Calculated properties

A nitrogen interstitial defect complexed with titanium at the hafnium position in monoclinic HfO2 (charge +2, spin 1/2, about C1 symmetry, nucleus: Hf with 7 O at 2.06 to 2.28 Å and 1 N at 2.43 Å, 2.43 Å from the atom with the most spin) was studied in DD-PBE0 on HSE06 geometries, where its spin-up minus spin-down electron count in the atom's Voronoi cell equals -0.006 electrons.